Fe6IrGa intermetallic (R-3m)
functional: DFT (PBEsol)
density of states within about 0.4 eV of the Fermi level: 0.857 states/eV per atom
spin polarisation near the Fermi level: -16.79 %
largest spin moment on one atom: 2.473 μB

Cu3NiTe2Se2 (Cmm2)
functional: AM05
density of states within about 0.4 eV of the Fermi level: 0.751 states/eV per atom
energy of mixing from Cu3NiTe4 and Cu3NiSe4 in the P-43m structure: -10.15 meV/atom

Ba3Sr2Ca intermetallic (Cmmm), neutral interstitial Sr (Sr(i)), 24-atom supercell
functional: r2SCAN meta-GGA
density of states within about 0.4 eV of the Fermi level: 1.438 states/eV per atom

ordered PtSSe0.5Te0.5 (Cm), neutral vacant S site (Va(S)) (site 2 of 4), 36-atom supercell
functional: MS-PBEl
density of states within about 0.4 eV of the Fermi level: 0.246 states/eV per atom

inverse trirutile Cr2WO6 (P4_2/mnm)
functional: DFT (PBEsol)
remark: not the ground state
density of states within about 0.4 eV of the Fermi level: 0.222 states/eV per atom
spin polarisation near the Fermi level: 67.19 %
largest spin moment on one atom: 2.416 μB
expt.: ordered moment 2.14 μB (for Cr, 4.2 K)

VAu6Cu intermetallic (Pmmm)
functional: HSE06 hybrid DFT
density of states within about 0.4 eV of the Fermi level: 0.332 states/eV per atom
largest spin moment on one atom: 2.610 μB

Co2PtNi2Al5 (P4mm), neutral Al-on-Ni antisite (site 1 of 2), 40-atom cell
functional: r2SCAN meta-GGA
density of states within about 0.4 eV of the Fermi level: 0.430 states/eV per atom

Ti4AlGeC2 (P-6m2), As-for-Ge substitution (As(Ge)), 1/4 substitution
functional: DFT (PBEsol)
density of states within about 0.4 eV of the Fermi level: 0.404 states/eV per atom

MgAg6Bi (P-6m2), neutral Ag vacancy (site 1 of 2), 24-atom cell
functional: HSEsol
density of states within about 0.4 eV of the Fermi level: 0.298 states/eV per atom

W3Mo3Ru7 (R3m), neutral Ru vacancy (next to 3 Mo, 5 Ru and 4 W), 52-atom cell
functional: DFT (PBEsol)
density of states within about 0.4 eV of the Fermi level: 0.976 states/eV per atom

ZrNiSi (Imm2), Nb substituting for Zr (site 1 of 2), 1 in 8
functional: r2SCAN meta-GGA
density of states within about 0.4 eV of the Fermi level: 0.534 states/eV per atom

Ba3LaIn4 intermetallic (P4/mmm)
functional: DFT (PBEsol)
density of states within about 0.4 eV of the Fermi level: 0.790 states/eV per atom